Calculated properties

crystal  symmetry  system  functional  remark  result
Al4NiSc2Si2  -  (001)-oriented slab, around 9 Å in thickness, indices relative to the ordered structure's axes, outermost Sc exchanged for Hf  TM  -  work function 3.54 eV
(001) Mo6Nb5Ti surface  Immm  13.5 Å slab  r2SCAN  -  density of states within about 0.2 eV of the Fermi level 0.929 states/eV per atom
BiHfMg  I4/mmm  Ti_Hf, sublattice concentration 1/10  r2SCAN  -  lattice constant a 4.378 Å; lattice constant c 15.02 Å; mean distance from the doped site to its 12 nearest neighbours 3.100 Å; change in volume per atom -0.760 %
Cd5Mg2STe6  Cm  Br_Te (site 5 of 6), sublattice concentration 1/12  MS1  doubtful: it includes the strain energy of another functional's geometry  substitution energy 0.61 eV
Fe2Sb3  R-3c  -  HISS  -  net moment 0.74 μB/atom
PbCdSn2Se4  Cccm  -  PET-OMAD-S (machine-learned potential)  -  energy of formation -0.46 eV/atom
(010) WV2TiN2 surface  Imm2  8.4 Å slab  r2SCAN  -  calculated band gap 0.00 eV
Ni7CaSr2B2  C2/m  -  PBEsol  -  density of states within about 0.4 eV of the Fermi level 0.386 states/eV per atom